Computed values

Formula, Symmetry, Case, Theory, Remark, Result
orthorhombic AgO2, Cmcm, -, PBE+D3(BJ), -, volume 12.0 Å³/atom
monoclinic Hf2TiMoSi2, P21/m, under biaxial strain of -1.2% in the (010) plane, MACE-MPA-0 (machine-learned potential), -, elastic strain energy 3.882 meV per atom; direction-averaged in-plane stress σip (positive for tension) -3.074 GPa
L12 Pd3Fe, -, -, SevenNet-0 (machine-learned potential), -, isotropic aggregate VP 4.610 km s⁻¹; transverse elastic wave velocity in the polycrystal 2.131 km s⁻¹; elastic-constant Debye temperature TD 290.9 K
orthorhombic YGa2N3, Immm, -, r²SCAN, -, volume 11.3 Å³/atom
trigonal GeO2, P-3m1, -, MACE-MPA-0 (machine-learned potential), doubtful: it includes the strain energy of another functional's geometry, ΔE relative to the rutile structure 118.1 meV per atom
cubic Li6NiCl8, Fm-3m, -, LDA, -, net magnetic moment μ 0.13 μ_B/atom
MoS2, -, "ultrathin sheet, -2.4% equibiaxial in-plane strain", PBE, -, E_vac − E_CBM 3.99 eV
rhombohedral Hf4Pt3NiGe4, R3m, in the Ti4Pt3NiGe4 lattice, LDA, -, theoretical Eg^dir 1.374 eV
trigonal ordered GaTe0.25Se0.75, P3m1, under biaxial strain of -3% in the (0001) plane, RPBE+D3, -, elastic strain energy 16.44 meV per atom; direction-averaged in-plane stress σip (positive for tension) -3.369 GPa
orthorhombic ordered Cu2S0.5Se0.5, Amm2, -, PW91, -, hole conductivity effective mass (directional harmonic mean) 0.316 m_0
orthorhombic Sn2HfTiO6, Amm2, -, PBEsol, -, formation energy -2.50 eV atom⁻¹
AlVO4, Cmmm, -, PBE, -, volume 9.5 Å³/atom